[WC] AlAs in Cmcm: density of states N(E) averaged over approximately E_F ± 0.4 eV = 0.355 states/eV per atom
[PBE+rVV10L] CoGe2 in Cmce, +1% uniaxial strain along [010]: density of states N(E) averaged over approximately E_F ± 0.4 eV = 0.414 states/eV per atom
[PBE] Ru2Al9 in P21/c, at 1.5 GPa: density of states N(E) averaged over approximately E_F ± 0.4 eV = 0.376 states/eV per atom
[LDA] ZrWSn2S8 in C2/m, +1.12% shear strain between [010] and [001]: density of states N(E) averaged over approximately E_F ± 0.4 eV = 0.381 states/eV per atom, E(ε) − E(0) = 0.145 meV per atom, shear stress = 0.189 GPa
[RPBE] In5Sn7 in I4mm: density of states N(E) averaged over approximately E_F ± 0.4 eV = 0.523 states/eV per atom
[PBEsol] Al4HfZrC5 in R3m, -1.5% biaxial strain in the (0001) plane: density of states N(E) averaged over approximately E_F ± 0.4 eV = 0.168 states/eV per atom, E(ε) − E(0) = 8.217 meV per atom, average in-plane stress (tensile positive) = -7.612 GPa
[PBEsol] LaNi3 in R-3m, +1% uniaxial strain along [1-100] (remark: doubtful): density of states N(E) averaged over approximately E_F ± 0.4 eV = 0.822 states/eV per atom
[AM05] B2 MnAu: density of states N(E) averaged over approximately E_F ± 0.4 eV = 0.586 states/eV per atom, largest on-site spin moment = 3.898 Bohr magnetons; vs expt.: MnAu (CsCl type, tetragonally distorted at room temperature, P4/mmm): ordered moment 4.6 μB (for Mn, extrapolated to 0 K)
[PBEsol] MnTe in Cmcm, +2.4% uniaxial strain along [010], other dimensions held: density of states N(E) averaged over approximately E_F ± 0.4 eV = 0.654 states/eV per atom, largest on-site spin moment = 3.478 Bohr magnetons, E(ε) − E(0) = 2.426 meV per atom, uniaxial stress σ (positive in tension) = 2.149 GPa; vs expt.: unstrained MnTe (NiAs type, P63/mmc): ordered moment 5 μB (for Mn)
[optB88-vdW] Hf3Al3C5 in P63/mmc, +1% biaxial strain in the (0001) plane: density of states N(E) averaged over approximately E_F ± 0.4 eV = 0.084 states/eV per atom
[WC] V5B2Si T2 phase: density of states N(E) averaged over approximately E_F ± 0.4 eV = 0.487 states/eV per atom
[optB88-vdW] PdNiGe in Pmn21: density of states N(E) averaged over approximately E_F ± 0.4 eV = 0.413 states/eV per atom
[LDA] HfZrMo2Si2 in Pmc21, -1.6% biaxial strain in the (001) plane: density of states N(E) averaged over approximately E_F ± 0.4 eV = 0.467 states/eV per atom
[vdW-DF-cx] V2Sn2S7Se in Cm, spins ferromagnetic: density of states N(E) averaged over approximately E_F ± 0.4 eV = 0.490 states/eV per atom, spin polarization near E_F = 39.07 %, largest on-site spin moment = 0.997 Bohr magnetons
[LDA] Cu3In5Sn3Sb in Amm2, on the lattice of Au3In5Sn3Sb: density of states N(E) averaged over approximately E_F ± 0.4 eV = 0.430 states/eV per atom
[PBE] Cd3HgO4 in P4/mmm, on the lattice of MnCd3O4: density of states N(E) averaged over approximately E_F ± 0.4 eV = 0.087 states/eV per atom
[r2SCAN] Co4PtSi10 in C2/m: density of states N(E) averaged over approximately E_F ± 0.4 eV = 0.263 states/eV per atom
[PBE] Ni8Ge5Si3 in Pm, +3% shear strain between [100] and [010]: density of states N(E) averaged over approximately E_F ± 0.4 eV = 0.315 states/eV per atom, E(ε) − E(0) = 4.116 meV per atom, shear stress = 3.308 GPa
[PBE] LuLaIr6B4 in P6/mmm, +1.5% uniaxial strain along [0001]: density of states N(E) averaged over approximately E_F ± 0.4 eV = 0.357 states/eV per atom, uniaxial stress σ (positive in tension) = 4.013 GPa
[PBEsol] CoNi3Si2 in P21/m: density of states N(E) averaged over approximately E_F ± 0.4 eV = 0.507 states/eV per atom
[PBE] MgMnZnN3 in Cc, no spin (remark: doubtful): density of states N(E) averaged over approximately E_F ± 0.4 eV = 0.599 states/eV per atom
[PBE+D3(BJ)] Nb2S3Te in P-3m1 (remark: doubtful): density of states N(E) averaged over approximately E_F ± 0.4 eV = 0.741 states/eV per atom
[r2SCAN] FeTeO4 in Cmmm (remark: not the ground state; doubtful): density of states N(E) averaged over approximately E_F ± 0.4 eV = 0.283 states/eV per atom, spin polarization near E_F = -67.44 %
[PBEsol] Fe3Pt4Ni5 in Pmmm, +2.4% uniaxial strain along [001]: density of states N(E) averaged over approximately E_F ± 0.4 eV = 0.963 states/eV per atom, spin polarization near E_F = -48.46 %, largest on-site spin moment = 3.006 Bohr magnetons, E(ε) − E(0) = 4.305 meV per atom, uniaxial stress σ (positive in tension) = 4.786 GPa
[PBEsol] Ta3CN2 in C2/m, +0.5% uniaxial strain along [100]: density of states N(E) averaged over approximately E_F ± 0.4 eV = 0.369 states/eV per atom, E(ε) − E(0) = 0.251 meV per atom, uniaxial stress σ (positive in tension) = 1.708 GPa
[PBEsol] Hf5NbN6 in C2/m, +2% uniaxial strain along [100], other dimensions held: density of states N(E) averaged over approximately E_F ± 0.4 eV = 0.316 states/eV per atom, E(ε) − E(0) = 7.195 meV per atom, uniaxial stress σ (positive in tension) = 10.28 GPa
[LDA] Pt4Ga7Al in Amm2: density of states N(E) averaged over approximately E_F ± 0.4 eV = 0.404 states/eV per atom
[RPBE] NaLiTi4O8 in F-43m: density of states N(E) averaged over approximately E_F ± 0.4 eV = 0.346 states/eV per atom, spin polarization near E_F = 15.15 %, largest on-site spin moment = 0.185 Bohr magnetons
[WC] HfZr2N3 in P-3m1, +1.2% uniaxial strain along [11-20]: density of states N(E) averaged over approximately E_F ± 0.4 eV = 0.322 states/eV per atom
[GFN1-xTB (tight binding)] AlB5N5P in P3m1: density of states N(E) averaged over approximately E_F ± 0.4 eV = 0.161 states/eV per atom
[rev-vdW-DF2] WMoSe2Te2 in Pm: density of states N(E) averaged over approximately E_F ± 0.4 eV = 0.306 states/eV per atom
[PBE] NbSi5C3Ge3 in P3m1, +1.2% biaxial strain in the (0001) plane: density of states N(E) averaged over approximately E_F ± 0.4 eV = 0.281 states/eV per atom, E(ε) − E(0) = 1.412 meV per atom, average in-plane stress (tensile positive) = 1.573 GPa